Simulation summary

MnCu (P4/mmm) (on the lattice of MnPd) was studied in r2SCAN, where its net magnetic moment equals 0.0 μB per atom.

Within LDA, AuAg3In2 (Pm) is found to have a density of states within about 0.2 eV of the Fermi level of 0.243 states/eV per atom.